GaB7In4P8As4 [#42]
functional: DFT-HSE06
theoretical Eg: 0.52 eV

Sc8Te3Se9 [#5]
functional: DFT-HSE06
theoretical Eg: 1.20 eV

(110)-oriented RbK2P surface [#225], 11.2 Å film
functional: r2SCAN+SOC
theoretical Eg: 0.54 eV

InPd4Bi2Sb [#44]
functional: vdW-DF-cx
theoretical Eg: 0.00 eV

NaIrS2 [P-3m1], (11-20) surface, 7.3 Å film
functional: SCAN+rVV10
theoretical Eg: 0.58 eV

bct Sn [I4/mmm]
functional: WC
theoretical Eg: 0.00 eV
expt.: Sn (α (gray tin)): band gap 0.0 eV

(100)-oriented MnBiS2Br surface [#12], 12.5 Å film
functional: HISS
remark: not the ground state
theoretical Eg: 1.71 eV

TiRhAs, (110) film, about 8 Å thick (on the ordered crystal's own axes), with Sb for the outermost As
functional: HSE03
theoretical Eg: 0.26 eV

(100)-oriented BaAg2Bi2 surface [#129], 4.9 Å film
functional: DFT-HSE06
theoretical Eg: 0.00 eV

(0001)-oriented Ni3Fe surface [#194], 8.0 Å film
functional: LDA (VWN)
theoretical Eg: 0.00 eV

(010)-oriented Ti2TaAl3 surface [#65], 11.9 Å film
functional: HISS
theoretical Eg: 0.00 eV

SrGe2As2 [#166], 2D form, 1 layer
functional: HSEsol
theoretical Eg: 1.17 eV

BaSrFe2Rh2P4 [C222]
functional: DFT-HSE06
theoretical Eg: 0.00 eV

Re2WNi12 [#87]
functional: HISS+SOC
theoretical Eg: 0.00 eV

Al2Mo4W [#160]
functional: DFT (LDA)
theoretical Eg: 0.00 eV

Ni5Sn [#65]
functional: BEEF-vdW
theoretical Eg: 0.00 eV